According to DD-PBE0 on HSE06 geometries, Al-site Cr (Cr_Al) in sapphire (Al2O3) (charge 0, spin 3/2, about C3 symmetry, nucleus: Al with 6 O at 1.85 to 1.98 Å, 3.53 Å from the atom with the most spin, mean of 3 alike) (remark: the isotropic part lacks core polarization) has a ²⁷Al Fermi contact coupling A_iso of 2.05 MHz and a b(²⁷Al) = (A∥ − A_iso)/2 of 0.58 MHz.
According to r²SCAN on HSE06 geometries, N-site P (P_N) in wurtzite AlN (space group P63mc) (charge +1, spin 1/2, about C3v symmetry, nucleus: Al with 4 N at 1.86 to 1.92 Å, 4.79 Å from the atom with the most spin, mean of 3 alike) (remark: the isotropic part lacks core polarization) has a ²⁷Al Fermi contact coupling A_iso of 4.51 MHz and a b(²⁷Al) = (A∥ − A_iso)/2 of 1.55 MHz.